Simulation summary

Formula  Space group  Method  Result
TiRhGe  Pnma  r2SCAN  Ge 4p orbital occupancy per atom 3.1; Ge 4p-band center vs. EF (occupied states) -3.75 eV
Cs4RbF5  I4/m  r2SCAN  Cs 5p orbital occupancy per atom 5.9; Cs 5p-band center vs. VBM (occupied states) -5.40 eV; Rb 4p orbital occupancy per atom 6.0; Rb 4p-band center vs. VBM (occupied states) -7.85 eV; F 2p orbital occupancy per atom 5.9; F 2p-band center vs. VBM (occupied states) -0.51 eV
tetragonal AgGePt5  P4/mmm  r2SCAN  Ge 4p orbital occupancy per atom 2.7; Ge 4p-band center vs. EF (occupied states) -4.89 eV
rhombohedral CdI8Mn3  R-3m  r²SCAN+U+rVV10  Cd 4d orbital occupancy per atom 10; Cd 4d-band center vs. VBM (occupied states) -8.03 eV; Mn 3d orbital occupancy per atom 5.2; Mn 3d-band center vs. VBM (occupied states) -3.87 eV; I 5p orbital occupancy per atom 5.5; I 5p-band center vs. VBM (occupied states) -1.89 eV
monoclinic Np2PaRb2Se6  C2/m  r²SCAN+rVV10  Np 5f orbital occupancy per atom 4.2; Np 5f-band center vs. VBM (occupied states) -0.90 eV; Se 4p orbital occupancy per atom 4.6; Se 4p-band center vs. VBM (occupied states) -3.05 eV
monoclinic AgF8Hg2Pd  P2/m  r2SCAN  Ag 4d orbital occupancy per atom 9.9; Ag 4d-band center vs. VBM (occupied states) -1.08 eV; Hg 5d orbital occupancy per atom 9.9; Hg 5d-band center vs. VBM (occupied states) -5.36 eV; Pd 4d orbital occupancy per atom 7.9; Pd 4d-band center vs. VBM (occupied states) -3.36 eV
hexagonal GaMg3Rh2Y3  P-62m  r2SCAN  Y 4d orbital occupancy per atom 2.1; Y 4d-band center vs. EF (occupied states) -2.08 eV; Rh 4d orbital occupancy per atom 8.6; Rh 4d-band center vs. EF (occupied states) -2.28 eV; Ga 4s orbital occupancy per atom 1.5; Ga 4s-band center vs. EF (occupied states) -6.61 eV
monoclinic Cl6LiTl3  P21/c  r²SCAN+rVV10  Tl 6s orbital occupancy per atom 1.6; Tl 6s-band center vs. VBM (occupied states) -3.22 eV; Tl 6p orbital occupancy per atom 0.9; Cl 3p orbital occupancy per atom 5.5; Cl 3p-band center vs. VBM (occupied states) -1.69 eV
rhombohedral Ag3S8Ti3  R-3m  r2SCAN  Ag 4d orbital occupancy per atom 9.7; Ag 4d-band center vs. EF (occupied states) -3.91 eV; Ti 3d orbital occupancy per atom 2.6; Ti 3d-band center vs. EF (occupied states) -3.23 eV; S 3p orbital occupancy per atom 4.7; S 3p-band center vs. EF (occupied states) -3.30 eV
Y5Mg4Pt2  Pbam  r2SCAN  Y 4d orbital occupancy per atom 2.3; Y 4d-band center vs. EF (occupied states) -1.67 eV; Pt 5d orbital occupancy per atom 9.0; Pt 5d-band center vs. EF (occupied states) -3.60 eV
Ba3PtSn3  C2/m  r2SCAN  Sn 5p orbital occupancy per atom 3.4; Sn 5p-band center vs. EF (occupied states) -1.86 eV
C12H16MoO6S4  P-1  r²SCAN+rVV10  Mo 4d orbital occupancy per atom 4.6; Mo 4d-band center vs. VBM (occupied states) -2.13 eV; H 1s orbital occupancy per atom 0.6; H 1s-band center vs. VBM (occupied states) -6.64 eV; C 2p orbital occupancy per atom 2.8; C 2p-band center vs. VBM (occupied states) -5.66 eV